Compound	System	Functional	Remark	Lattice thermal conductivity suppression (1 − κL/κL,0) at 300 K [%]	Increase in inverse thermal conductivity at 300 K [m K/kW]
corundum-type gallium(III) oxide	C substituting for O, charge state -1, 1 unpaired electron, free-carrier scattering neglected, defect concentration 1×10²⁰ cm⁻³, directionally averaged	PBEsol (partly with r²SCAN force constants) + T-matrix and Boltzmann transport	the same calculation in r2SCAN missed its lab check on dopants that give free carriers; the defect's scattering is probably a little low; leaves out scattering by the defect's spin or reorientation; the change in the bonds probably reaches beyond the atoms calculated	5.5	3.9